First-principles data

Calculations on triclinic As2SO (P-1) with r²SCAN+D3(BJ) yield a calculated E_gap of 0.0 eV.

Calculations on the (11-20) surface of Mn2Co2SiGe (P-6m2) (7.9 Å film) with hybrid DFT (HSE06) yield a calculated E_gap of 0.0 eV.

With HSE12s, we obtain for a rhombohedral Al2Co3Mo3(10-10) slab (R32) (8.0 Å thick) a calculated E_gap of 0.0 eV.

Calculations on a rhombohedral NiCaO3(11-20) slab (R-3c) (5.3 Å thick) with PBEsol+DMFT yield a calculated E_gap of 0.3 eV.

With r²SCAN0, we obtain for orthorhombic Bi4Se3O4 (Amm2) a calculated E_gap of 2.2 eV.

Calculations on orthorhombic AlNiCeSi3 (Cmcm) with DFT (LDA) yield a calculated E_gap of 0.0 eV.

Calculations on orthorhombic Rb3KGe2I8 (Amm2) with DFT (r2SCAN) yield a calculated E_gap of 1.1 eV.

With MS0, we obtain for trigonal Pb6Se5Te (P-3m1) a calculated E_gap of 0.6 eV.

When bulk GeO2 (rutile, P42/mnm) is measured, the band gap is 4.68 eV. Calculations on an orthorhombic GeO2(100) slab (Pnma) (4.8 Å thick) with GW (G₀W₀@r²SCAN) yield a calculated E_gap of 6.1 eV.

With DFT (r2SCAN), we obtain for W6Si3CN2 (P2) a calculated E_gap of 0.0 eV.

With hybrid DFT (HSE06), we obtain for the (010) surface of CaNi2P4 (Fddd) (4.6 Å film) a calculated E_gap of 0.0 eV.

Calculations on Ba3Sr3Bi2SbCl3 (Cm) with hybrid DFT (HSE06) yield a calculated E_gap of 1.6 eV.

With hybrid DFT (HSE06), we obtain for a triclinic SnPd8As2(100) slab (P-1) (8.9 Å thick) a calculated E_gap of 0.0 eV.

With hybrid DFT (HSE06), we obtain for monoclinic AgRhTe4 (P2/m) a calculated E_gap of 0.0 eV.

Calculations on HfZr3N4O2 (Amm2) with TPSSh yield a calculated E_gap of 2.4 eV.

With hybrid DFT (HSE06), we obtain for a tetragonal AlW4Ta5(110) slab (P4/mmm) (9.2 Å thick) a calculated E_gap of 0.0 eV.

Calculations on a trigonal GaYGe(11-20) slab (P3m1) (8.2 Å thick) with DFT (PBEsol) yield a calculated E_gap of 0.0 eV.

With HSE12, we obtain for rhombohedral BSe (R-3m) a calculated E_gap of 3.0 eV.

With DFT (PBEsol), we obtain for a rhombohedral Ga4BAs3Sb2(11-20) slab (R3m) (6.0 Å thick) a calculated E_gap of 0.0 eV.

Calculations on Fe2HfF8 (I-42m) with SOGGA (remark: doubtful: the gap is so narrow that the bands may be crossed or inverted) yield a calculated E_gap of 0.1 eV.

Calculations on rhombohedral PtRhO2 (R-3m) with hybrid DFT (HSE06) yield a calculated E_gap of 0.0 eV.

Calculations on a hexagonal YMg6Ca2(10-10) slab (P6/mmm) (7.9 Å thick) with r²SCAN+SOC yield a calculated E_gap of 0.0 eV.

Calculations on a tetragonal Ni4Co(001) slab (I4/m) (6.9 Å thick) with hybrid DFT (HSE06) yield a calculated E_gap of 0.0 eV.

Calculations on a monoclinic In2CuPd8(100) slab (C2/m) (13.3 Å thick) with hybrid DFT (HSE06) yield a calculated E_gap of 0.0 eV.

With DFT (r2SCAN), we obtain for trigonal Co6U3ScGe2 (P3m1) (remark: doubtful) a calculated E_gap of 0.0 eV.

Calculations on orthorhombic Al3Ga2PAs4 (Imm2) with hybrid DFT (HSE06) yield a calculated E_gap of 2.1 eV.

Calculations on a monoclinic LaAs2(001) slab (P21/c) (5.1 Å thick) with hybrid DFT (HSE06) yield a calculated E_gap of 0.4 eV.

With DFT (LDA), we obtain for an orthorhombic Cu2GeTe3(010) slab (Imm2) (18.8 Å thick) a calculated E_gap of 0.0 eV.

Calculations on a rhombohedral AlRbSbH(11-20) slab (R3m) (4.4 Å thick) with sX-LDA yield a calculated E_gap of 2.0 eV.

With hybrid DFT (HSE06), we obtain for orthorhombic Cu5CoTi6 (Cmm2) a calculated E_gap of 0.0 eV.

Calculations on monoclinic Al2Ga5N5P2 (Cm) with hybrid DFT (HSE06) yield a calculated E_gap of 0.9 eV.

Calculations on a (100) slab of VZrSb (~8 Å thick, indexed on the ordered crystal's axes) with HSEsol yield a calculated E_gap of 0.0 eV.